Calculated properties

crystal, space group, case, functional, work function Φ [eV]
AuV8, "I4/mmm, No. 139", "(110)-oriented surface, 18.8 Å film", HSE06, 4.63
Mg3Au2Ag2, R-3m, "(10-11) surface, 11.7 Å film", TASK, 3.23
EuIn4, C2/m, "(100) surface, 11.1 Å film", PBEsol, 4.02
PtAgCu5Al, R3m, "(11-20) surface, 6.2 Å film", PBEsol, 4.83